{"compound": "tetragonal PBrCl4", "space_group": "P4/nmm", "method": "r2SCAN+rVV10", "bulk elastic modulus [GPa]": 13}
{"compound": "KFe2S3", "space_group": "Cmcm", "method": "r2SCAN+rVV10", "maximum magnetic moment on an individual atom [μB]": 3.04, "magnetisation μ0M [T]": 0.00, "FM stabilisation energy against the most favourable competing order [meV per magnetic atom]": -540}